Simulation summary

interstitial O near the interface of HfSiO4 on Si(001), 7.8 Å into the Si from interface 2, the lower (001) face of Si against HfSiO4, bonded to 2 Si at charge 0, Fermi level at the VBM of Si, against O2 molecules / HSE06 (remark: one site in one model; not converged with the cell's size; not checked against measurements) / defect formation energy in charge state 0 -2.76 eV
SiH3SiH2SiH2 adsorbed on Si-terminated Mo3Si(110) precovered with 3.0 CO per nm², 1.35 nm² cell / rev-vdW-DF2 (remark: this method missed its lab check on clean surfaces) / energy of formation from SiH₄(g) and H₂(g) -1.90 eV
CH₂ on Si-terminated tetragonal MoSi₂(112) with 6.5 CH₃ nm⁻² preadsorbed, lateral cell area: 1.24 nm² / r²SCAN+rVV10//rev-vdW-DF2 (remark: the same calculation in rev-vdW-DF2 missed its lab check on clean surfaces; the surface itself rearranges; the layer has a lower arrangement that the search missed; may include a further rebuilding of the surface) / energy of formation from CH₄(g) and H₂(g) 0.87 eV / adsorption energy relative to that on the clean surface (positive = destabilized) 0.28 eV
oxygen at an interstitial site near the junction of monoclinic-phase HfO₂(001) and amorphous SiO₂, 5.5 Å into a-SiO₂ from interface 1, 1 O neighbours at q = +2, 2 Si neighbours at q = -2, EF = E_VBM(m-HfO₂), vs. O₂ molecules / HISS (remark: one site in one model; includes a wider rearrangement of the stack; the defect moves or rebonds away from this site; its depth differs with its charge; not checked against measurements) / defect formation energy in charge state +2 -3.99 eV